First-principles data

| Compound | Space group | System | Method | Remark | Result |
|---|---|---|---|---|---|
| Zr2PtSi2 | Immm | - | DFT-HSE06 | doubtful: it includes the strain energy of another functional's geometry | E_form -1.17 eV/atom |
| Sr4Sn2SiGe3 | Cm | - | DFT-r2SCAN | - | average volume per atom 28.0 A^3/atom |
| Cu2NiSiO4 | P2/m | under uniaxial strain of -1.6% in the [001] direction | MACE-MPA-0 (machine-learned potential) | without LO-TO splitting | highest optical phonon frequency at Γ 743 1/cm |
| ZnCdGe2As4 | I-4 | - | DFT-PBEsol | - | E_form -0.08 eV/atom |